Calculated properties

Crystal, Case, Functional, Remark, Initial-state energy relative to the neutral site and a free H atom [eV], Transition-state energy with respect to the separated neutral site and free H atom [eV], Product-state energy relative to the neutral site and a H atom in vacuum [eV]
an O vacancy near the interface of SiO2 on Si0.75Ge0.25(001) strained to Si, "5.7 Å into the amorphous SiO2 from interface 1, total charge 0, reaction: Si-Si + a free H atom → Si• + H-Si, or a bridge of H", HISS, one path at one site in one model; may include a change elsewhere in the stack; not checked against measurements, 0.02, 0.07, -2.02